Computed values

## PdPtSi [P-62m]
r2SCAN results
density: 12.66 g/cm³
energy above competing phases: 13 meV/atom
cohesive energy: 5.55 eV/atom
states at Fermi level: 0.18 per eV per atom

## GeSiSe3 [C2/m]
HSE06 results
calculated least direct gap: 1.57 eV

## Sn13Ga10Sr4(310) slab [I-43m]
r2SCAN results
surface energy: 0.6 J/m2

## Ag4SbPS6(010) slab [Cm]
r2SCAN results
surface energy: 0.2 J/m2